Simulation summary

When MgAl4As4Te (space group Cmc21) is calculated with r2SCAN+rVV10, the theoretical density is 3.80 g/cm3, the signed distance to the hull of all other phases (positive above) is 50 meV/atom and the cohesive energy per atom is 3.80 eV atom⁻¹. When the CuAl (001) surface (space group P2/m) (slab: large) is calculated with r²SCAN, the energy of chlorine adsorption with the regularized-restored SCAN (r²SCAN) functional is -0.88 eV. When the Ni7PdSi8 (02-1) surface (space group P-1) (NSP calculation) is calculated with r²SCAN, the surface energy γ is 1.82 J/m². We ran HSE06 with spin-orbit coupling where it matters, at 300 K on Ba2Ge3SiO10 (space group P21) (carriers: electrons) and found that its HSE06 electron DOS mass is 0.48 m_0. We ran r²SCAN on the Cu19As2 (12-31) surface (space group P-3) and found that its surface energy γ is 1.27 J/m². When the Ta2FeOsAl2 (011) surface (space group P21/m) is calculated with r²SCAN, the surface energy γ is 2.68 J/m². When PbZn6Pd7F42 (space group R-3) is calculated with GGA-PBEsol, the calculated bandgap energy is 1.26 eV. We ran r2SCAN+rVV10 on BiSi3Te6 (space group C2/m) and found that its modulus of rigidity is 11 GPa and its elastic modulus (E) is 29 GPa. We ran r²SCAN on the BeIn2O4 (110) surface (space group Pnma) and found that its surface energy γ is 1.51 J/m². We ran r²SCAN on Zr3CS4 (space group R-3m) and found that its calculated bandgap energy is 0.00 eV. We ran r2SCAN+U on the point defect O_i in CaCo3As8O16 (space group P-4b2) and found that its O–host binding energy for a single guest atom is 1.15 eV, its ΔV on adding one O atom is 2.4 Å³, its O-induced change in net cell magnetic moment (one atom added) is 0.00 Bohr magnetons and its magnitude of the volume change on inserting one O atom is 2.4 Å³. When the Ni3Pt5 (001) surface (space group P-1) (slab: large) is calculated with r²SCAN, the energy of hydrogen adsorption with the regularized-restored SCAN (r²SCAN) functional is -0.24 eV, the energy of sulfur adsorption with the regularized-restored SCAN (r²SCAN) functional is -0.97 eV and the r²SCAN adsorption energy difference ΔE_H* − ΔE_S* is 0.73 eV.